First-principles data

W2Ge3 [I4/mmm] | DFT (r2SCAN) | density of states within about 0.2 eV of the Fermi level 0.485 states/eV per atom | Drude plasma energy (mean over directions) 4.889 eV | Drude plasma energy (in the basal plane) 4.896 eV | Drude plasma energy (along c) 4.875 eV | resistivity times mean free path, ρλ (mean over directions) 13.24 10⁻¹⁶ Ω m² | resistivity times mean free path, ρλ (in the basal plane) 12.17 10⁻¹⁶ Ω m²
RuAgPt2 [P3m1] | DFT (PBE) | density of states within about 0.2 eV of the Fermi level 1.221 states/eV per atom | mean Fermi velocity 3.026 10⁵ m/s